First-principles data

* underdense amorphous InGaZnO$_{4}$ of density 5.24 g/cm³, In atom (bonded to 5 O; 3.47 Å from the defect) at an O vacancy holding two H (charge 0; as two H on metals; the missing O was bonded to 2 In and 1 Ga; nearest metals Ga at 1.8 Å, In at 2.3 Å, In at 2.4 Å, Ga at 3.2 Å and Ga at 3.4 Å): DFT (r2SCAN) (remark: such values missed their lab check, which had only other elements; a learned potential made the glass) C_Q (e²qQ/h) of ¹¹⁵In 187 MHz, EFG asymmetry parameter η 0.75